Computed values

LDA run on GaIn2As3 [P3m1], (11-20)-oriented surface, 8.5 Å thick finished: ionization potential (IP) = 5.1 eV
PBE run on lithium hydride [Fm-3m], (001)-oriented surface, 10.1 Å thick finished: ionization potential (IP) = 4.1 eV
HSE06@PBE run on α-arsenic telluride [C2/m], (100)-oriented surface, 20.9 Å thick finished: ionization potential (IP) = 5.0 eV
LDA run on Al2YN3 [Cmc21], (110)-oriented surface, 15.0 Å thick finished: ionization potential (IP) = 4.0 eV
vdW-DF run on chalcopyrite silver gallium sulfide [I-42d], (110)-oriented surface, 8.2 Å thick finished: ionization potential (IP) = 6.0 eV
LDA run on BiSbSeTe2 [Pm], 2D slab, 2-layer slab (remark: doubtful) finished: ionization potential (IP) = 5.1 eV
HSE06@PBE run on ZnK4P2 [R-3m], (11-20)-oriented surface, 8.4 Å thick finished: ionization potential (IP) = 3.2 eV
r2SCAN run on CdHgZn2S4 [Cm], (010) surface, 7.9 Å film finished: ionization potential (IP) = 6.2 eV
PBE run on chalcopyrite copper aluminum disulfide [I-42d], (110)-oriented surface, 9.4 Å thick finished: ionization potential (IP) = 5.5 eV
SCAN run on AlInN2 [Cm], (010)-oriented surface, 8.3 Å thick finished: ionization potential (IP) = 5.5 eV
PBEsol run on AlGa2As3 [Imm2], (010)-oriented surface, 6.0 Å thick finished: ionization potential (IP) = 5.2 eV
PBE+D3(BJ) run on SnSSe [Cm], 2D slab, 2-layer slab (remark: doubtful) finished: ionization potential (IP) = 6.1 eV
PBE run on beta-AlGaO3, (100)-oriented surface, 17.5 Å thick finished: ionization potential (IP) = 6.8 eV
r²SCAN+SOC run on wurtzite indium phosphide [P63mc], (10-10)-oriented surface, 10.8 Å thick finished: ionization potential (IP) = 5.4 eV [experiment: InP (phase not stated): ionisation energy = 5.69 eV (photothreshold)]
PBE+D3(BJ) run on GaInP2 [Pmn21], (110)-oriented surface, 7.1 Å thick finished: ionization potential (IP) = 4.4 eV
HSE06@PBE run on Mg2ZnCl6 [C2/m], sheet, 2 layers finished: ionization potential (IP) = 9.0 eV